Computed values

[transition-state theory on r2SCAN+rVV10] amorphous Si3N4 with surface densities of 4.3 NH2 and 4.3 NH per nm², reaction RuO4 → RuO4* (in which the surface's Si-N bond parts) at a full inhibitor layer of methanesulfonic acid (bound by MeSO3H + NH2* → CH3SO3* + NH3; 3.4 per nm²), less one molecule per cell,, A = 1.16 nm², P = 10 Pa (remark: not checked against measurements; a structure isn't fully relaxed; from a constrained structure, not a true saddle; its edge-sharing tetrahedra may be unusually reactive; one patch of a glass that a learned potential made; the slab has a lower form; with estimated vibrations): log10 of the prefactor of the reaction from the adsorbed state in s⁻¹ (250 °C) = 12.3, log10 of the rate constant of the reaction from the adsorbed state in s⁻¹ (250 °C) = -22.9
[transition-state theory on r2SCAN+rVV10] bare Ru(0001), reaction Hf(NEtMe)4 → C12H31HfN4* + H* (by C-H scission; Hf(NEtMe)4 = tetrakis(ethylmethylamido)hafnium) at a full inhibitor layer of 3-hexyne (bound by hexyne → C6H9* + ½ H2; 3.2 per nm²), less one molecule per cell,, 1.57 nm² cell, gas at 10 Pa (remark: not checked against measurements; a product has no bond to the surface, and might desorb; an unconfirmed saddle; assumes that the H is carried off; with estimated vibrations): log10 of the net rate per site in s⁻¹, ignoring competing reactions (150 °C) = -7.8, log10 of the net rate per site in s⁻¹, ignoring competing reactions (250 °C) = -7.7, log10 of the net rate per site in s⁻¹, ignoring competing reactions (350 °C) = -7.5
[HSE06 on r2SCAN geometries] amorphous phase of InGaZnO4 (270 K/ps quench), O vacancy (charge +1; the missing O was bonded to 2 In, 1 Ga and 1 Zn; nearest metals Ga at 1.9 Å, Zn at 2.0 Å, In at 2.2 Å, In at 2.3 Å and Ga at 3.7 Å) (remark: not checked against measurements; a learned potential made the glass; it may ionize in a larger cell; this form is never the stable one in HSE06): standard deviation of the whole ESR pattern from In, Ga and H hyperfine splittings = 201.5 mT, standard deviation of the whole ESR pattern from In, Ga and H hyperfine splittings (without the nucleus that adds most) = 107.6 mT, participation ratio of the spin (as a share of a cell of about 170 atoms) = 0.124
[r2SCAN meta-GGA] ZnO (P63mc) with Ga on 2.08% of the Zn sites (8.8×10²⁰ cm⁻³), periodic array of neutral dopants, at the undoped r2SCAN lattice (remark: not checked against measurements): change from spin-orbit coupling in the Fermi level's depth in the band (undoped host with as many electrons in rigid bands) = 0.000 eV
[r2SCAN on HSE06 geometries] α-quartz SiO2 (P3221), Ir on Si's site, charge -3, spin 1, about C1 symmetry (remark: the ground state is unsure): net spin on all the Ir atoms = 1.43 electrons, net spin on all the O atoms = 0.55 electrons, net spin on all the Si atoms = 0.02 electrons
[r2SCAN meta-GGA] a-GaZnO (Ga:Zn = 1:2), O atom (bonded to 1 Ga and 2 Zn; 1.59 Å from the defect) at an O vacancy holding two H (charge +2; as one H on metal and a hydroxyl; the missing O was bonded to 2 Ga and 1 Zn; nearest metals Ga at 1.8 Å, Ga at 1.9 Å, Zn at 2.3 Å, Zn at 2.7 Å and Zn at 3.6 Å) (remark: not checked against measurements; a learned potential made the glass; without the cell's charged background, about 0.2 eV higher per unit of positive charge; with the core hole its sign may differ): initial-state O 1s binding-energy shift (relative to its element's mean in the defect-free film) = 0.53 eV, initial-state O 1s binding-energy shift (relative to the same atom without the defect) = 0.80 eV
[B3LYP-D4/C-PCM] third transition state in the aqueous cleavage of the Hf-O bond of Hf(OH)3-OSi(OH)3 (a cluster model of a silicate of Hf) by F⁻, 3 further explicit waters, etchant at 1 mol/L, a path on which the metal first binds the new group; at this point: Hf-O breaks: Hf-O distance (bond to the leaving group) = 3.377 Å, magnitude of the imaginary frequency = 37 cm-1
[HSE06 hybrid DFT] an O vacancy with added 2 H near the interface of amorphous Al2O3 on amorphous InGa3Zn2O8, 1.1 Å into the amorphous InGa3Zn2O8 from interface 1 (remark: one site in one model; a lower structure may be missing; the passivant doesn't stay bonded at the defect; includes a wider rearrangement of the stack; not checked against measurements): passivation reaction energy (negative if exothermic) exchanging atoms with H2 molecules (Fermi level at mid-gap of amorphous InGa3Zn2O8) = -2.51 eV
[r2SCAN ΔSCF on r2SCAN+rVV10 geometries] HfO2(-111) (monoclinic, clean surface), C atom (in C2H5S; bonded to 2 H, C and S) of reacted EtSH (split into C2H5S (on Hf) and H (on O)), areal coverage of 0.76 per square nanometer (remark: its lab check passed, but had no case like this; other products may be lower): core-level C 1s binding energy (from the vacuum level of the adsorbate-free surface, calibrated to one measured line) = 290.09 eV
[PBE0-D3(BJ)//ωB97X-D3(BJ)] gas-phase EI fragmentation CH2=CHCN + e⁻ → [CH2CCN]⁺ + H + 2e⁻, parent molecule: acrylonitrile: thermochemical threshold energy at 0 K = 13.64 eV
[rev-vdW-DF2] pristine Cu(111), ordered monolayer of the alkyne C14H26 (R-C≡CH → RCC* + ½ H2, R = dodecyl) (remark: this kind of calculation missed its lab check): packing density with the lowest energy per molecule (out of 3.64, 4.55 and 5.21) = 3.64 molecules/nm²
[binary-encounter-Bethe (BEB) theory on Hartree-Fock orbitals with an ωB97M-V threshold] gaseous TeO2(OH), name: hydroxodioxotellurium (remark: not checked against measurements): electron-impact ionization rate coefficient (Maxwellian electrons, kT = 2 eV) = 7.9e-17 m³/s, electron-impact ionization rate coefficient (Maxwellian electrons, kT = 3 eV) = 8.4e-16 m³/s, electron-impact ionization rate coefficient (Maxwellian electrons, kT = 5 eV) = 6.9e-15 m³/s, electron-impact ionization rate coefficient (Maxwellian electrons, kT = 10 eV) = 4.3e-14 m³/s
[HSE06 hybrid DFT] polar orthorhombic (Pca21) ZrO2 with Sn on 18.8% of the cation sites, relaxed lattice parameters and positions (zero stress), one Zr26Sn6O64 SQS, no configurational averaging: mean static permittivity (at fixed strain) = 24.9, static permittivity along the long axis a (at fixed strain) = 18.5, static permittivity along b (at fixed strain) = 26.3, static permittivity along the polar axis c (at fixed strain) = 29.9
[r2SCAN+rVV10] rutile TiO2 with 1 Sn for Ti in 8 formula units, (001) film at +2% biaxial strain, space group P1, the ideal rutile cell's axes a ≤ b (remark: not checked against measurements; functionals disagree on whether it's polar; undoped rutile TiO2 comes out much too soft; includes local shifts around the defects): mean polar displacement of Ti along a = 0.013 Å, mean polar displacement of Ti along b = 0.016 Å, mean polar displacement of Ti along c = 0.003 Å
[r2SCAN molecular dynamics] Si(100)-(2×1) with F-saturated dimers (1 F on each dimer Si), one impact of a neutral 25 eV Ar atom, incident along the normal, on a line that passes 1.28 Å from F 1.5 Å above the top and 1.26 Å from Si at the top, slab at 0 K, depths below the host's highest atom, negative above it (remark: one trajectory, not a mean): gain in potential energy (at 33.6 fs) = 3.81 eV, gain in potential energy (at 41.8 fs) = 9.40 eV, gain in potential energy (at 80.9 fs) = 12.46 eV, gain in potential energy (at 140 fs) = 17.91 eV, gain in potential energy (at 161 fs) = 16.43 eV, gain in potential energy (at 203 fs) = 15.03 eV
[r2SCAN meta-GGA] As-doped Ge (Fd-3m, 2.0×10²⁰ cm⁻³, 0.463 at.% substitutional As), periodic charge-neutral doping, pristine r2SCAN lattice constants, SOC not included, using the L-valley conduction band edge (remark: not checked against measurements; the sampled k-points may miss some valleys): Fermi level above the conduction band edge (undoped host with as many electrons in jellium) = 0.211 eV
[PBEsol (partly with r2SCAN force constants) + T-matrix and Boltzmann transport] c-BN, Cl-on-N substitution (ClN), net charge +2 per defect, number density 1 x 10^20/cm^3, scattering by free charge carriers excluded (remark: the same calculation in r2SCAN missed its lab check on dopants that give free carriers; the defect's scattering is probably a little low; from a small supercell, whose images affect the defect strongly): reduction of the lattice thermal conductivity at 300 K = 48 %, added thermal resistivity at 300 K = 1.1 m K/kW
[rev-vdW-DF2] CN adsorbed on Mo(110) with an O precoverage of 10.7 nm⁻², lateral cell area: 1.12 nm² (remark: the layer has a lower arrangement that the search missed): net Bader charge on the adsorbate = -1.10 e, work function change on adsorption = 0.22 eV, highest harmonic wavenumber of the adsorbate = 1540 cm-1
[HSE06-D3(BJ) on r2SCAN+rVV10 geometries] monolayer GaS supported on a monolayer of polar α-phase In2Se3, commensurate 2×2/√3×√3 heterobilayer, twist angle 30°, strain applied to the polar layer, whose dipole points away from GaS on its 6-fold coordinated face (remark: not checked against measurements): electrostatic potential step (vacuum above minus below) = -1.253 V
[r2SCAN on HSE06 geometries] wurtzite GaN (P6_3mc, No. 186), N–B complex (N_i–B_Ga), charge 0, spin 1/2, about Cs symmetry, nucleus: Ga with 4 N at 1.92 to 1.94 Å, 2.97 Å from the atom with the most spin (remark: the isotropic part lacks core polarization; in a test radical the isotropic part was over 25% off the all-electron value): isotropic ⁶⁹Ga hyperfine coupling a = -42.3 MHz, axial ⁶⁹Ga hyperfine coupling b (A∥ = a + 2b) = -0.82 MHz
[r2SCAN meta-GGA] Σ11(113)[1-10] symmetric tilt GB in fcc Ag (remark: not checked against measurements): work of separation = 1.94 J/m²
[DD-PBE0 on r2SCAN geometries] interstitial Ru in amorphous Si2N2O, charge state 0, averaged over cells (remark: not checked against measurements; a learned potential made the glass; the guest binds to a flaw of the glass in some cells): barrier to migrate 10 Å from its lowest site = 2.93 eV
[rev-vdW-DF2] CH2 on the N/Ti-terminated (100) surface of TiN: net Bader charge on the adsorbate = -0.13 e, work function change on adsorption (one adsorbate per 1.07 nm²) = 0.06 eV, highest harmonic wavenumber of the adsorbate = 2835 cm-1
[ωB97M-V/C-PCM//B3LYP-D4] SiF3–CH3 + F⁻(aq) (Si–C cleavage, low-k OSG cluster model), no further explicit waters, etchant at 1 mol/L, associative path (remark: this method missed its lab check; with so few waters the separated reactants lie too high, so the etchant seems too reactive): Gibbs energy of the reactant complex relative to the separated reactants (25 °C) = 14.8 kJ/mol, Gibbs energy of the intermediate relative to the separated reactants (adduct, 25 °C) = -85.2 kJ/mol
[r2SCAN+rVV10//rev-vdW-DF2] H atom transfer from adsorbed CH3CCH to the Si-terminated Mo3Si(110) surface, leaving CH3CC* (remark: the same calculation in rev-vdW-DF2 missed its lab check): activation barrier from the adsorbed reactant = 1.10 eV, energy of the transition state relative to the gas-phase reactant = -1.20 eV
[CCSD(T)//ωB97X-D3(BJ)] dissociation of AsHBr into AsH and Br in the gas phase (remark: not checked against measurements): bond dissociation energy at 0 K = 2.49 eV
[r2SCAN+rVV10] pseudomorphic Ti on Ru(0001), 1 monolayer: work function = 4.41 eV, shortest distance from the first layer to substrate Ru = 2.57 Å, Bader charge per atom of the first layer = 0.46 e, magnitude of the top layer's Hirshfeld spin moment per atom = 0.92 μB, top layer's d-band centre relative to the Fermi level = 1.23 eV
[DD-r2SCAN] wurtzite AlN (P63mc), Y on Al's site next to a vacancy of Al, in its lowest form at each charge (remark: its two charges lie on unlike sites or axes; not checked against measurements): transition level above valence band (-1/-2) = 2.84 eV, pressure coefficient of the transition level's height above the valence band (-1/-2) = -8 meV/GPa, pressure coefficient of the transition level's depth below the conduction band (-1/-2) = 52 meV/GPa
[PBE0-D3(BJ)//ωB97X-D3(BJ)] gas-phase dissociative ionization e⁻ + W(CO)5(CNMe) → W(CO)4(CNMe)⁺ + CO + 2 e⁻, CNMe: methyl isocyanide (remark: not checked against measurements): thermochemical threshold energy at 0 K = 9.50 eV
[transition-state theory on r2SCAN-D4//PBE0-D3(BJ)] gas-phase reaction Ni(MeCp)2 + H2O → Ni(MeCp)(OH) + MeCpH (remark: not checked against measurements; the saddle lies below the separated products; the barrier from the reactants' complex may be much higher): log10 of the rate per molecule in s⁻¹ under 100 Pa of the co-reactant (200 °C) = -7.5, log10 of the rate per molecule in s⁻¹ under 100 Pa of the co-reactant (300 °C) = -5.7, log10 of the rate per molecule in s⁻¹ under 100 Pa of the co-reactant (400 °C) = -4.5
[ωB97X-D3(BJ)] gaseous SeO2(OH)2⁺, doublet, cation of: dihydroxodioxoselenium: shortest Se-O distance (center to ligand) = 1.569 Å, longest Se-O distance (center to ligand) = 1.716 Å, smallest O-Se-O angle = 95 degrees, largest O-Se-O angle = 120 degrees
[r2SCAN+rVV10] wurtzite AlN with In on 33.3% of the cation sites, (0001) film at -2% biaxial strain, one quasi-random Al32In16N48 cell, uniform polarization reversal through the layered hexagonal structure (remark: this method missed its lab check; real films switch at far lower fields): intrinsic coercive field from the path's steepest slope (forward) = 54.4 MV/cm, intrinsic coercive field from the path's steepest slope (backward) = 55.4 MV/cm